DFT-PBEsol gives the (101) facet of Z phase (NbCrN) (t_film = 11.1 Å) a surface energy per unit area of 3.63 J/m².
rVV10 gives LaIrSn₃ (I4mm) a calculated Eg of 0.00 eV.
N12 gives the (001) facet of Mg₆Sn₅Bi (Immm) (t_film = 21.7 Å) (remark: doubtful: it includes the strain energy of another functional's geometry) a surface energy per unit area of 0.62 J/m².
DFT (r2SCAN) predicts that Ta4OsRu3 (C2) has an electronic density of states near the Fermi level (within about 0.4 eV) of 0.634 states/eV per atom and an E_mix (ref. TaRu and TaOs, both Imma) of -4.497 meV/atom.
DFT (r2SCAN) gives Ga substituting for Co (next to 10 Co and 2 Cu) in Co6Cu (C2/m) (1 in 30) an energy of substitution of -0.17 eV.
SevenNet-l3i5 (machine-learned potential) predicts that TiV₂NiSi₂ (R-3m) has a softest optical mode frequency at q = 0 (negative if unstable) of 153.4 1/cm.
mBEEF gives the (101) facet of BaMg₂Bi₂ (I4/mmm) (t_film = 4.4 Å) an ionization energy of 4.03 eV.
WC gives the (110) facet of Pd₄AuCu (P4/mmm) (t_film = 11.7 Å) a calculated Eg of 0.00 eV.
mBEEF predicts that Ga substituting for Cd (site 1 of 3) in MgCd3Zn2O6 (Cm) (1 in 6) has a calculated max. energy gap near EF of 0.836 eV and a calculated gap between the highest occupied and lowest unoccupied levels of 0.000 eV.
hybrid DFT (HSE06) gives neutral interstitial H in Cs₃SO₄F (P-43m) (supercell size: 36 atoms) (remark: doubtful: differences from other cells or methods may come from unequal k-meshes, smearings or other settings) a highest spin magnetic moment among all atomic sites of 0.377 μ_B.
DFT (LDA) predicts that a neutral In vacancy (site 1 of 4) in In₄GaAlSb₆ (P3m1) (36-atom cell, chemical potentials of the pure elements) (remark: doubtful: it includes the strain energy of another functional's geometry) has a defect formation enthalpy ΔHf of 2.51 eV.
r2SCAN+D3(BJ) predicts that HfTiS₂Se₂ (Pm) has an a-axis lattice constant of 5.988 Å, a unit cell dimension b of 3.584 Å, a c lattice constant of 6.204 Å, a crystal density of 5.592 g/cm³, an average nearest-neighbor distance ⟨dNN⟩ of 2.494 Å and a cell angle beta (conventional cell) of 90.72 °.
DFT-PBEsol predicts that CrPd₉Au₂ (P4/mmm) (remark: not the ground state) has an a-axis lattice constant of 3.900 Å and a c lattice constant of 11.66 Å.
DFT (r2SCAN) gives the (100) surface of Ti3CN2 (P4/nmm) (7.5 Å film) an electronic density of states near the Fermi level (within about 0.2 eV) of 0.407 states/eV per atom.
r2SCAN+rVV10 gives PbAt2 (R-3m) a mean atomic volume of 44.9 Å³/atom.
r2SCAN+D3(BJ) predicts that the (110) facet of MgYPd₂ (P4/mmm) (t_film = 7.1 Å) has a surface energy per unit area of 1.35 J/m².
DFT-PBEsol gives RhPd12Ag3 (P4/mmm) an electronic density of states near the Fermi level (within about 0.4 eV) of 1.252 states/eV per atom, a near-EF spin polarization of -3.27 % and a highest spin magnetic moment among all atomic sites of 0.504 μ_B.
hybrid DFT (HSE06) predicts that substitutional Co on the Ir site in Y₂IrNi₃ (R-3m) (1 out of 4) has an electronic density of states near the Fermi level (within about 0.4 eV) of 0.486 states/eV per atom, a near-EF spin polarization of -35.42 %, a total magnetization of the cell of 3.886 μ_B and a highest spin magnetic moment among all atomic sites of 1.942 μ_B.
hybrid DFT (HSE06) gives substitutional Ir on the Ti site in ramsdellite TiO₂ (Pnma) (1 out of 8) a calculated max. energy gap near EF of 1.702 eV, a calculated gap between the highest occupied and lowest unoccupied levels of 1.702 eV, a total magnetization of the cell of 1 μ_B and a highest spin magnetic moment among all atomic sites of 0.568 μ_B. Experimentally, undoped TiO2 (phase not stated) has a band gap of 3.0 eV (298 K).
DFT-PBEsol gives substitutional Al on the Hg site (site 1 of 3) in wattersite (CrHg₅O₆) (1 out of 10) (remark: doubtful: two programs disagree under PBEsol) an energy of substitution of -5.61 eV.
HSE12 gives the (11-20) facet of SrZnBiH (P3m1) (t_film = 11.2 Å) an ionization energy of 4.67 eV.
DFT-PBEsol predicts that the (001) facet of V₄Rh (C2/m) (t_film = 7.9 Å) has a vacuum work function of 3.97 eV.
hybrid DFT (HSE06) gives the (110) facet of Sc₄ZrRu₅ (P4/mmm) (t_film = 4.5 Å) an electronic density of states near the Fermi level (within about 0.2 eV) of 0.630 states/eV per atom.
DFT-PBEsol gives a neutral Nb-on-W antisite in Nb₆WAl (Pm-3) (32-atom cell, chemical potentials of the pure elements) a defect formation enthalpy ΔHf of 0.21 eV.
DFT (LDA) gives a sheet of SnSiTe₃ (P-31m) (2-layer slab) a calculated Eg of 0.00 eV.
mBEEF gives the (100) facet of NaBaAgSnSe₄ (I-4) (t_film = 3.7 Å) an ionization energy of 6.19 eV.
r2SCAN+D3(BJ)-ATM gives a neutral C vacancy (next to 1 V and 5 Zr) in Zr3V2C5 (C2/m) (30-atom cell, from the pure elements) (remark: doubtful: it includes the strain energy of another functional's geometry) a defect formation enthalpy ΔHf of 0.57 eV.
HISS+SOC predicts that the (100) facet of CaBiO₂I (I4mm) (t_film = 4.0 Å) has a conduction band minimum below the vacuum level of 3.07 eV.
r2SCAN+SOC predicts that the (001) surface of HfTa4C5 (I4/m) (8.9 Å film) has a vacuum work function of 3.43 eV.
optB86b-vdW gives Cu₄GaGe (Imma) (remark: doubtful: it includes the strain energy of another functional's geometry) an enthalpy of formation of -0.02 eV per atom.
DFT (r2SCAN) predicts that RbKAuAs (Ama2) has an a-axis lattice constant of 6.398 Å, a unit cell dimension b of 7.684 Å and a c lattice constant of 10.20 Å.
DFT (r2SCAN) gives the (100) facet of BaLaNiRuO₆ (I-4) (t_film = 8.3 Å) a highest spin magnetic moment among all atomic sites of 1.737 μ_B.